Computed values

According to r2SCAN+D3(BJ)-ATM, NbRh₂Zn(100) in I4/mmm (8.1 Å thick) has a computed bandgap energy of 0.00 eV.
According to GGA-PBEsol, AlBN₂(112̄0) in R3m (4.3 Å thick) has a computed bandgap energy of 0.99 eV.
According to HSE, double perovskite Ca₂NiWO₆(010) (11.0 Å thick) has a computed bandgap energy of 3.32 eV.
At the HSE level, Ca2IrPtSn4 in Amm2 shows a computed bandgap energy of 0.00 eV.